{"formula": "GeSi2N4", "sg": "P21/m", "case": "(010) surface, 5.9 Å film", "xc": "HSE06@PBE", "calculated band gap [eV]": 2.96}
{"formula": "Ga3PAsSb", "sg": "Imm2", "case": "(100) facet, 10.1 Å slab", "xc": "DFT-r2SCAN", "calculated band gap [eV]": 0.67}
{"formula": "wurtzite AlN", "sg": "P63mc", "case": "(10-10) surface, 5.4 Å film", "xc": "HSE06@PBE", "calculated band gap [eV]": 3.74, "expt.": "bulk AlN (wurtzite, P63mc): band gap 6.28 eV (300 K)"}
{"formula": "ordered Ba0.5Sr0.5Si2", "sg": "C222_1", "xc": "r²SCAN+rVV10", "calculated band gap [eV]": 0.00}